{"formula": "CsPd2O3", "sg": "R-3m", "xc": "hybrid DFT (HSE06)", "formation energy [eV/atom]": -0.78}
{"formula": "ordered Mg0.75Zn0.25Te", "sg": "P-43m", "xc": "DFT (r2SCAN)", "formation energy [eV/atom]": -0.92}
{"formula": "ThMnCo4", "sg": "P-6m2", "xc": "DFT (r2SCAN)", "formation energy [eV/atom]": -0.09}
{"formula": "Zn(SCN)2", "sg": "C2/m", "xc": "DFT (r2SCAN)", "formation energy [eV/atom]": 0.04}
{"formula": "Tb3Sb5O12", "sg": "I-43m", "xc": "DFT (r2SCAN)", "formation energy [eV/atom]": -2.42}
{"formula": "Y3ScO6", "sg": "R-3", "xc": "hybrid DFT (HSE06)", "formation energy [eV/atom]": -3.73}
{"formula": "K4Si23", "sg": "Pm-3n", "xc": "DFT (r2SCAN)", "formation energy [eV/atom]": -0.03}
{"formula": "ZrP2O6F2", "sg": "P-3m1", "xc": "HSE06+D3", "formation energy [eV/atom]": -2.88}
{"formula": "AlOF", "sg": "Pnma", "xc": "r²SCAN+rVV10", "formation energy [eV/atom]": -3.56}
{"formula": "Cu2SeBr", "sg": "I-42d", "xc": "hybrid DFT (HSE06)", "formation energy [eV/atom]": -0.28}
{"formula": "Ho7S8", "sg": "Fm-3m", "xc": "DFT (r2SCAN)", "formation energy [eV/atom]": -2.33}
{"formula": "NaC6", "sg": "P6/mmm", "xc": "DFT (r2SCAN)", "formation energy [eV/atom]": 0.01}
{"formula": "Y4As3", "sg": "R-3m", "xc": "optB86b-vdW", "formation energy [eV/atom]": -1.35}
{"formula": "AcAg4Tl", "sg": "F-43m", "xc": "DFT (r2SCAN)", "formation energy [eV/atom]": -0.22}
{"formula": "CrB-type YGe", "sg": "Cmcm", "xc": "DFT (r2SCAN)", "formation energy [eV/atom]": -0.98}
{"formula": "ScTe", "sg": "P63/mmc", "xc": "DFT (r2SCAN)", "formation energy [eV/atom]": -1.32}
{"formula": "HfOSe", "sg": "P213", "xc": "DFT (r2SCAN)", "formation energy [eV/atom]": -2.61}
{"formula": "ordered Mg0.8Zn0.2Se", "sg": "R3m", "xc": "DFT (r2SCAN)", "formation energy [eV/atom]": -1.33}
{"formula": "NiRhTeO6", "sg": "P42nm", "xc": "DFT (r2SCAN)", "formation energy [eV/atom]": -1.06}
{"formula": "BaZr2O5", "sg": "C2/m", "xc": "DFT (r2SCAN)", "formation energy [eV/atom]": -3.56}
{"formula": "MgZr2Ga2", "sg": "P4/mbm", "xc": "DFT (r2SCAN)", "formation energy [eV/atom]": -0.57}
{"formula": "MgAuO2", "sg": "Cmmm", "xc": "DFT (r2SCAN)", "formation energy [eV/atom]": -1.51}
{"formula": "Hf5NiSb3", "sg": "P63/mcm", "xc": "DFT (r2SCAN)", "formation energy [eV/atom]": -0.58}
{"formula": "CuAl3Sb2Te2", "sg": "P-4m2", "xc": "hybrid DFT (HSE06)", "formation energy [eV/atom]": -0.39}
{"formula": "TbCu2Al3", "sg": "P6/mmm", "xc": "DFT (r2SCAN)", "formation energy [eV/atom]": -0.49}
{"formula": "CrTi4N5", "sg": "I4/mmm", "xc": "DFT (r2SCAN)", "formation energy [eV/atom]": -1.71}
{"formula": "Ni5Rh4", "sg": "I4/mmm", "xc": "DFT (PBEsol)", "formation energy [eV/atom]": 0.05}
{"formula": "KAgO", "sg": "I4/mmm", "xc": "DFT (r2SCAN)", "formation energy [eV/atom]": -0.90}
{"formula": "baddeleyite-type NbON", "sg": "P21/c", "xc": "rev-vdW-DF2", "formation energy [eV/atom]": -1.93}
{"formula": "LiMgAg4", "sg": "C2/m", "xc": "DFT (r2SCAN)", "formation energy [eV/atom]": -0.13}
{"formula": "LiSn2Te3", "sg": "Immm", "xc": "r²SCAN+rVV10", "formation energy [eV/atom]": -0.48}
{"formula": "ZrSnO4", "sg": "Cmmm", "xc": "r²SCANh", "formation energy [eV/atom]": -2.78}